First-principles data

At the rev-vdW-DF2//r2SCAN+rVV10 level, the reaction Ga* + 3 F* → Ga vacancy + GaF3(g) at a top Ga atom (originally bonded to 5 F) on glassy GaF3 (surface unit cell of 1.39 nm²) (remark: not checked against measurements; one site of one small amorphous model) shows a desorption energy of the etch product of 2.46 eV.
At the HSE06-D3(BJ)//r2SCAN+rVV10 level, the reaction La(OH)* + 2 F* → La vacancy + LaF2(OH)(g) at a top La atom (originally bonded to 9 F) on (0001) surface of LaF3 (surface unit cell of 1.33 nm²) (remark: not checked against measurements) shows a desorption energy of the etch product of 5.97 eV.
At the ωB97M-V//r2SCAN+rVV10 level, the reaction Al(C2H5)2* + F* → Al vacancy + AlF(C2H5)2(g) at a top Al atom (originally bonded to 3 O and 3 F) on fluorinated α-Al2O3(0001) with 15.3 F/nm² (surface unit cell of 1.37 nm²) (remark: not checked against measurements) shows a desorption energy of the etch product of 1.96 eV.
According to rev-vdW-DF2//r2SCAN+rVV10, the reaction Pb(acac)* + F* → Pb vacancy + PbF(acac)(g) at a top Pb atom (originally bonded to 7 F) on β-PbF2 (111) surface (surface unit cell of 1.35 nm²) (remark: not checked against measurements; the vacancy's form may be peculiar to r2SCAN+rVV10) has a desorption energy of the etch product of 2.58 eV.
At the r2SCAN+rVV10 level, the reaction Ga(CO)2* + 3 F* → Ga vacancy + GaF3(CO)2(g) at a top Ga atom (originally bonded to 3 F and 2 O) on fluorinated β-Ga2O3(010) with 11.6 F/nm² (surface unit cell of 1.37 nm²) (remark: not checked against measurements; a state may be metastable; the surface is metastable, as it has a lower form) shows a desorption energy of the etch product of 4.62 eV.
According to ωB97M-V//r2SCAN+rVV10, the reaction MgCl2(NH3)* + 2 H* (on O) → Mg vacancy holding 2 H + MgCl2(NH3)(g) at a top Mg atom (originally bonded to 5 O) on bare (100) facet of MgO (surface unit cell of 1.41 nm²) (remark: not checked against measurements; a state may be metastable) has a desorption energy of the etch product of 2.91 eV.
At the HSE06-D3(BJ)//r2SCAN+rVV10 level, the reaction Fe(acac)2* → Fe vacancy + Fe(acac)2(g) at a top Fe atom (originally bonded to 5 Cl) on (10-14) surface of FeCl2 (surface unit cell of 1.50 nm²) (remark: not checked against measurements; includes a rearrangement of the surface; the vacancy's form may be peculiar to r2SCAN+rVV10) shows a desorption energy of the etch product of 2.94 eV.
At the r2SCAN+rVV10 level, the reaction Sn(acac)* + 3 F* → Sn vacancy + SnF3(acac)(g) at a top Sn atom (originally bonded to 6 F) on (001) surface of SnF4 (surface unit cell of 1.65 nm²) (remark: not checked against measurements) shows a desorption energy of the etch product of 4.65 eV.
According to ωB97M-V//r2SCAN+rVV10, the reaction Al(py)* + 3 F* → Al vacancy + AlF3(py)(g) (py = pyridine) at a top Al atom (originally bonded to 5 F) on α-phase AlF3(11-20) (surface unit cell of 1.39 nm²) (remark: not checked against measurements) has a desorption energy of the etch product of 4.18 eV.
At the rev-vdW-DF2//r2SCAN+rVV10 level, the reaction Hf(OCH3)* + 3 Cl* → Hf vacancy + HfCl3(OCH3)(g) at a top Hf atom (originally bonded to 4 O and 3 Cl) on chlorinated m-HfO2(-111), Cl areal density 9.2 × 10¹⁴ cm⁻² (surface unit cell of 1.31 nm²) (remark: not checked against measurements; includes the strain of a crowded layer; may include a rearrangement of the surface) shows a desorption energy of the etch product of 1.33 eV.
At the ωB97M-V//r2SCAN+rVV10 level, the reaction Mn(NH3)2* + 2 Cl* → Mn vacancy + MnCl2(NH3)2(g) at a top Mn atom (originally bonded to 5 Cl) on (10-14) surface of MnCl2 (surface unit cell of 1.58 nm²) (remark: not checked against measurements) shows a desorption energy of the etch product of 2.81 eV.
According to r2SCAN+rVV10, the reaction Ti(CH3)2* + 2 F* → Ti vacancy + TiF2(CH3)2(g) at a top Ti atom (originally bonded to 4 O and 2 F) on fluorinated anatase TiO2(101), with 10.3 F per nm² (1.16 nm² cell) (remark: not checked against measurements; a state may be metastable) has a desorption energy of the etch product of 3.40 eV.
According to RPBE//r2SCAN+rVV10, the reaction ZrCl* + 3 F* → Zr vacancy + ZrF3Cl(g) at a top Zr atom (originally bonded to already come out onto the surface, 6.4 Å from its site, and has 6 F) on fluorinated monoclinic ZrO2(-111), with 18.0 F per nm² (in a rebuilt form of the surface, 1.33 nm² cell) (remark: not checked against measurements; the surface has many rebuilt forms, and lower ones may exist; the surface is metastable, as it has a lower form) has a desorption energy of the etch product of 0.81 eV.
At the r2SCAN+rVV10 level, the reaction In(hfac)3* + 3 H* (on O) → In vacancy holding 3 H + In(hfac)3(g) at a top In atom (originally bonded to 5 O) on clean bixbyite In2O3(111) (surface unit cell of 1.78 nm²) (remark: not checked against measurements; a state may be metastable; crowded by its periodic images) shows a desorption energy of the etch product of 4.06 eV.
At the HSE06-D3(BJ)//r2SCAN+rVV10 level, the reaction Zr(Me2amd)2* + 2 F* → Zr vacancy + ZrF2(Me2amd)2(g) (Me2amd = N,N'-dimethylacetamidinate) at a top Zr atom (originally bonded to already come out onto the surface, 6.4 Å from its site, and has 6 F) on fluorinated (-111) facet of m-ZrO2 carrying 18.0 F per square nanometre (with surface reconstruction, 1.33 nm² surface cell) (remark: not checked against measurements; includes a rearrangement of the surface; the surface has many rebuilt forms, and lower ones may exist; the surface is metastable, as it has a lower form) shows a desorption energy of the etch product of 3.83 eV.
According to HSE06-D3(BJ)//r2SCAN+rVV10, the reaction In(acac)* + 2 F* → In vacancy + InF2(acac)(g) at a top In atom (originally bonded to 6 F) on (01-12) surface of InF3 (surface unit cell of 1.17 nm²) (remark: not checked against measurements) has a desorption energy of the etch product of 4.33 eV.